DFT results

When an O atom (bonded to 3 Ga; to 1 In and 3 Ga without the defect; 3.93 Å from the defect) at an O vacancy (charge 0; the missing O was bonded to 1 In and 2 Ga; nearest metals In at 1.4 Å, Ga at 1.5 Å, Ga at 2.5 Å, In at 3.4 Å and Ga at 3.6 Å) in amorphous In-Ga-O with In:Ga = 1:5 is calculated with LAK on r²SCAN geometries (remark: such values missed their lab check; a learned potential made the glass), the ¹⁷O quadrupole coupling C_Q (eQV_zz/h) is 5.39 MHz.
When an O atom (bonded to 2 Ga and 1 Zn; 2.66 Å from the defect) at an O vacancy (charge +2; the missing O was bonded to 3 Ga; nearest metals Ga at 2.2 Å, Ga at 2.5 Å, Ga at 2.6 Å, Ga at 3.1 Å and Zn at 3.1 Å) in amorphous Ga-Zn oxide (Ga:Zn = 5:1) is calculated with r²SCAN (remark: such values missed their lab check; a learned potential made the glass), the ¹⁷O quadrupole coupling C_Q (eQV_zz/h) is 5.32 MHz and the η (EFG) is 0.58.
We ran r²SCAN on an O atom (bonded to 3 In and 1 Zn; 3.65 Å from the defect) at interstitial H (charge -1; as a hydroxyl; nearest metals In at 2.4 Å, In at 2.7 Å, In at 2.8 Å, In at 2.8 Å and Zn at 3.2 Å) in amorphous In-Zn oxide (In:Zn = 5:1) (remark: such values missed their lab check; a learned potential made the glass; it may ionize in a larger cell; metals trap two of the electrons, and in HSE06 such forms are almost never as stable as charge +1; includes a lasting rearrangement of the glass) and found that its ¹⁷O quadrupole coupling C_Q (eQV_zz/h) is 1.55 MHz and its η (EFG) is 0.67.
We ran LAK on r²SCAN geometries on an O atom (bonded to 1 Ga and 2 Zn at 1.84 to 1.96 Å) in amorphous Ga-Zn-O with Ga:Zn = 1:1 (quenched sample no. 3, free of defects) (remark: such values missed their lab check; a learned potential made the glass) and found that its ¹⁷O quadrupole coupling C_Q (eQV_zz/h) is 3.29 MHz.